With RPBE//rev-vdW-DF2, we obtain for an Al(CH<sub>3</sub>)<sub>3</sub> surface species on the mixed Al–Ni termination of NiAl(110) with cyclopentadienyl (Cp) preadsorbed at an areal density of 3.7 nm⁻² (1.64 nm² cell) (remark: a rough estimate, and no saddle) an energy required to push the molecule through the adsorbed layer, relative to the gas of 2.04 eV.
Calculations on a surface Hf atom (bonded to 5 O, and to F of the adsorbate; 1.2 Å below the adsorbate-free surface's top heavy atom) beside reacted WF6 (split into F5W (on Hf and O) and F (on Hf)) on clean m-HfO<sub>2</sub>(-111) (coverage 0.76 per nm²) with PBEsol ΔSCF on r²SCAN+rVV10 geometries (remark: its lab check passed, but had no case like this; other products may be lower; less sure for a transition metal in a compound) yield a ΔBE(Hf 4f7/2) vs. the substrate peak of 0.42 eV.
Calculations on monoclinic (P21/c) Hf0.5Zr0.5O2 with La on 3.12% of the cation sites, Y on 3.12% of the cation sites and compensating vacancies on 1.56% of the O sites (stress-free, one quasi-random Hf15Zr15LaYO63 cell) with DFT-LDA (remark: not checked against measurements) yield a one third of the trace of the optical dielectric tensor of 5.09.
Calculations on the band of the symmetric Si-H stretch of SiH2 bonded to I and O (one mode per cell) at the reacting site after the step O-H* + SiH2I2 → O-SiH2I* + HI on α-cristobalite SiO<sub>2</sub>(101) with a single-silanol density of 4.9 nm⁻² (1.6 nm² cell) with rev-vdW-DF2 (remark: not checked against measurements; the product may have lower forms) yield an integrated IR absorption intensity per cell, polarised along the surface normal of 5.5 km/mol.
Calculations on InAs (F-43m) with Ge on 1.56% of the In sites (2.8×10²⁰ cm⁻³) (periodic array of neutral dopants, at the undoped r2SCAN+rVV10 lattice, no spin-orbit coupling) with LAK on r²SCAN geometries (remark: the same calculation in HSE06 missed its lab check) yield a Burstein–Moss shift of the undoped host at the same electron concentration in the rigid-band approximation of 1.153 eV, a m*<sub>opt</sub> (undoped host, rigid bands, same electron concentration) of 0.242 m₀ and an unscreened plasma energy of the undoped host in the rigid-band approximation at the same electron concentration of 1.26 eV.
Calculations on L12 Pd<sub>3</sub>Ti (r2SCAN structure) with PBEsol + Boltzmann transport with a constant relaxation time (remark: the same calculation in r2SCAN missed its lab check on Hall coefficients for a constant mean free path; the mean Hall coefficient's sign depends on the scattering that is assumed) yield an initial slope dρ_H/dB of the ordinary Hall resistivity at 295 K (negative if electron-like) of 14.6 ×10⁻¹⁰ m³/C.
With r²SCAN+rVV10, we obtain for the reaction H* + H* → H2(g) (recombinative desorption) at two neighbouring atoms of a step's edge (Ge-H and Ge-H) on H/Si(001)-(2×1) with unrebonded SB-type steps (4.73 nm² cell) (remark: not checked against measurements; a state with two lone dangling bonds may have a lower, spin-polarized form; includes a rearrangement after desorption; its electronic state is in doubt) a desorption energy of the gaseous product of -0.14 eV.
Calculations on the reaction C4H12NSi* + H2 → C4H13NSi + H* at a full inhibitor layer of bis(dimethylamino)dimethylsilane (bound by SiMe2(NMe2)2 + H* → SiC4H12N* + C2H7N; 2.0 per nm²) on β-phase Si<sub>3</sub>N<sub>4</sub>(0001) covered by 6.0 OH and 6.0 NH per nm² (1.50 nm² cell, gas at 10 Pa) with transition-state theory on ωB97M-V//r²SCAN+rVV10 (remark: r2SCAN+rVV10 missed its lab check on layers' densities and losses; the slab has a lower form) yield a base-10 logarithm of the per-site net rate in s⁻¹ at 150 °C, assuming no competing reactions of -29.3, a base-10 logarithm of the per-site net rate in s⁻¹ at 250 °C, assuming no competing reactions of -23.1, a base-10 logarithm of the per-site net rate in s⁻¹ at 350 °C, assuming no competing reactions of -19.0 and a base-10 logarithm of the per-site net rate in s⁻¹ at 450 °C, assuming no competing reactions of -15.9.
Calculations on polar Pca2₁ ZrO<sub>2</sub> with cation-site Sc and anion-site Cl fractions of 3.12% and 1.56% respectively (stress-free, one quasi-random Zr31ScO63Cl cell, single domain, axis 1 the long one and 3 along the polarization as counted from fluorite) with DFT-LDA (remark: not checked against measurements) yield an elastic tensor component C<sub>11</sub> of 394 GPa, an elastic tensor component C<sub>22</sub> of 380 GPa, an elastic tensor component C<sub>33</sub> of 357 GPa, an elastic tensor component C<sub>23</sub> of 128 GPa, an elastic tensor component C<sub>13</sub> of 120 GPa and an elastic tensor component C<sub>12</sub> of 162 GPa.
Calculations on the gas-phase reaction [Cu(OMe)]2 → 2 Cu(OMe) with CCSD(T)//PBE0-D3(BJ) (remark: not checked against measurements; a large T1 diagnostic) yield a 298 K dissociation enthalpy of 223.9 kJ/mol.
With ωB97M-V/SMD//B3LYP-D4, we obtain for the oxidative attack of H<sub>2</sub>O<sub>2</sub> on the Ga–N bond of the GaCl<sub>2</sub>(H<sub>2</sub>O)–NH<sub>2</sub> cluster model of GaN in water (3 further explicit waters, etchant at 1 mol/L, multistep oxidation) (remark: this method missed its lab check; probably too high, as this functional overestimates saddles with a long O-O bond; includes the metal's uptake of water; the metal may hold too few waters) an electronic energy of the second transition state relative to the separated reactants (Ga-O forms, N-O forms, Ga-N breaks and O-O breaks) of 112.4 kJ/mol.
With transition-state theory on r²SCAN+rVV10, we obtain for TaCl5 adsorbed on Ru (0001), bare (1.01 nm² cell) an activation energy for molecular desorption from the Arrhenius equation at 250 °C of 3.98 eV, a log10 of the pre-exponential factor for molecular desorption in s⁻¹ at 250 °C of 17.7, a common logarithm of k<sub>des</sub> in s⁻¹ for the molecularly adsorbed species leaving intact at 150 °C of -29.7, a common logarithm of k<sub>des</sub> in s⁻¹ for the molecularly adsorbed species leaving intact at 250 °C of -20.6, a common logarithm of k<sub>des</sub> in s⁻¹ for the molecularly adsorbed species leaving intact at 350 °C of -14.5 and a common logarithm of k<sub>des</sub> in s⁻¹ for the molecularly adsorbed species leaving intact at 450 °C of -10.1.